With harmonic transition-state theory on rev-vdW-DF2, we obtain for conversion of the ring species cyclo[CCCH(O)CHCH]* to cyclo[CCCCH(O)CH]* with release of H* onto Ru(10-15) (remark: this method missed its lab check on barriers) a log10 of the forward rate constant in s⁻¹ (200 °C) of 6.8, a log10 of the forward rate constant in s⁻¹ (300 °C) of 7.9, a log10 of the forward rate constant in s⁻¹ (400 °C) of 8.8 and a log10 of the backward rate constant in s⁻¹ (300 °C, per site at unit coverages) of 7.0.